With PBE+D3(BJ), we obtain for an isolated sheet of monoclinic SnSSe [Cm, #8] (N = 2 layers) (remark: doubtful) an ionization energy of 5.98 eV.